Calculated properties

crystal	symmetry	theory	result
triclinic C7H8MnN4O3	P-1, No. 2	r2SCAN+rVV10	d_NN(Mn–O) 2.05 Å; d_NN(Mn–N) 2.17 Å
Sr2Ag2In	C2/m	r²SCAN	shortest Ag–Ag bond length 2.81 Å; d_NN(Ag–In) 2.82 Å; d_NN(Sr–Ag) 3.33 Å
rhombohedral Cu3Na2FrP2	R-3m, No. 166	r²SCAN	d_NN(Cu–P) 2.25 Å; d_NN(Na–P) 3.01 Å; d_NN(Fr–P) 3.82 Å
orthorhombic Sn2In2Sr3	Immm, No. 71	r²SCAN	shortest In–In bond length 2.75 Å; d_NN(In–Sn) 2.86 Å; d_NN(Sr–Sn) 3.48 Å; d_NN(Sr–In) 3.49 Å
tetragonal Rh5Mg2B2As	P4/mbm, No. 127	r²SCAN	d_NN(Rh–B) 2.16 Å; d_NN(Rh–As) 2.58 Å; d_NN(Mg–B) 2.65 Å
monoclinic ZrAlBr7	Pc, No. 7	r2SCAN+rVV10	d_NN(Al–Br) 2.24 Å; d_NN(Zr–Br) 2.47 Å
rhombohedral Ga2Ni3S2	R-3m, No. 166	r²SCAN	d_NN(Ni–S) 2.14 Å; d_NN(Ni–Ga) 2.59 Å
tetragonal Rh2CaSi2	I4/mmm, No. 139	r²SCAN	d_NN(Rh–Si) 2.38 Å; d_NN(Ca–Si) 3.15 Å
tetragonal Mg2LaSr	P4/mmm, No. 123	r²SCAN	d_NN(La–Mg) 3.45 Å; d_NN(Sr–Mg) 3.65 Å
rhombohedral YRb2IO6	R-3m, No. 166	r²SCAN	d_NN(I–O) 1.88 Å; d_NN(Y–O) 2.20 Å; d_NN(Rb–O) 2.81 Å
tetragonal SnFe7N2	P4/mmm, No. 123	r²SCAN	d_NN(Fe–N) 1.91 Å; shortest Fe–Fe bond length 2.66 Å; d_NN(Fe–Sn) 2.74 Å
monoclinic K2IF7	C2/c, No. 15	r²SCAN	d_NN(I–F) 2.02 Å; d_NN(K–F) 2.62 Å